1. single Sb adatom on the Cu(110) surface: transition-state theory on r2SCAN+rVV10 (remark: this method missed its lab check on barriers) rate per path of hopping in the easiest direction (25 °C) 3.4e+06 s⁻¹, rate per path of hopping in the easiest direction (100 °C) 4.8e+07 s⁻¹, rate per path of hopping in the easiest direction (250 °C) 9.8e+08 s⁻¹, rate per path of hopping in the easiest direction (400 °C) 5.2e+09 s⁻¹
2. Au/Mo(110) (single adatom, 1.5% biaxial tensile strain): transition-state theory on RPBE with r2SCAN+rVV10's prefactor (remark: not checked against measurements; only a scale, as the barrier is under 3 kT) rate per path of hopping in the easiest direction (400 °C) 4.5e+10 s⁻¹